Calculated properties

Formula, Case, Method, Remark, Segregation energy from substitutional solution in bulk molybdenum (negative when the solute is bound) [eV]
Mn at the Σ11 (113)[1-10] symmetric tilt grain boundary in bcc Mo, "substituting for Mo 2.3 Å from the boundary plane, one solute atom per 0.99 nm²", r2SCAN, this method missed its lab check, -0.13